DFT results

Within r²SCAN+rVV10, NO adsorbed on fluorinated bixbyite In₂O₃(111) with 3.4 bridging F per nm² (coverage 0.56 per nm², intact) (remark: a self-trapped state could be lower; the gap nearly closes, so it's sensitive to the cell and method; a bond of the surface opens) is found to have a shortest bond from adsorbate O to surface In of 2.36 Å, a shortest bond from adsorbate N to surface O of 1.25 Å and a maximum adsorption-induced N–O bond length change of 0.118 Å.